Computed values

We ran r2SCAN on La2B3C2 in P2/m and found that its 11 component of the elastic stiffness tensor in Voigt notation is 116 GPa, its 12 component of the elastic stiffness tensor in Voigt notation is 90.7 GPa, its 13 component of the elastic stiffness tensor in Voigt notation is -7.4 GPa, its 22 component of the elastic stiffness tensor in Voigt notation is 184 GPa, its 23 component of the elastic stiffness tensor in Voigt notation is -9.1 GPa and its 33 component of the elastic stiffness tensor in Voigt notation is 447 GPa.

When Sr4ZrN4 in P-1 is calculated with r2SCAN, the 24 component of the elastic stiffness tensor in Voigt notation is 9.4 GPa, the 25 component of the elastic stiffness tensor in Voigt notation is -3.6 GPa, the 26 component of the elastic stiffness tensor in Voigt notation is 0.4 GPa, the 34 component of the elastic stiffness tensor in Voigt notation is 13.7 GPa, the 35 component of the elastic stiffness tensor in Voigt notation is -11.7 GPa and the 36 component of the elastic stiffness tensor in Voigt notation is 8.7 GPa.